Calculated properties

Compound	Case	Theory	Remark	Result
aluminum arsenide	Zn at the Al position, charge -1, atom: As with 3 Al at 2.43 Å and 1 Zn at 2.46 Å, 2.5 Å from the defect	r²SCAN ΔSCF	such values missed their lab check; one k-point can split like atoms by about 0.3 eV	As 3d binding energy shift with respect to the pristine bulk -0.64 eV; initial-state As 3d binding-energy shift with respect to the pristine crystal -0.61 eV; final-state contribution to the As 3d core-level shift relative to the perfect crystal -0.03 eV
Al₂O₃ on the As-terminated (001) face of In₀.₅Ga₀.₅As	As atom (bonded to 1 Ga at 2.45 Å, 1 Al at 2.59 Å and 1 In at 2.67 Å; 2.3 Å from the defect's centre; 0.8 Å into the In0.5Ga0.5As from the interface) at an As dangling bond (backed by one Al, one Ga and one In) with added OH (charge -2; 0.1 Å into the In0.5Ga0.5As from the interface) in a stack	HSE06 ΔSCF	atoms' shifts narrowly missed their lab check; one small model of the interface; the alloy is an ordered stand-in; the passivant doesn't stay bonded at the defect; the defect has rebonded away from its first site	As 3d binding energy shift referenced to the average in the interior of defect-free In₀.₅Ga₀.₅As -0.82 eV
Al₂O₃ on the As-terminated (001) face of GaAs	As atom (bonded to 1 As at 2.48 Å, 2 Ga at 2.49 to 2.52 Å and 1 Al at 2.77 Å; 0.0 Å from the defect's centre; 1.0 Å into the GaAs from the interface) at an As dangling bond (backed by two Ga and one Al) (charge +1; 1.0 Å into the GaAs from the interface) in a stack	r²SCAN ΔSCF on HSE06 geometries	atoms' shifts narrowly missed their lab check; one small model of the interface	As 3d core-level shift (CLS) referenced to the same atom in the defect-free cell 0.41 eV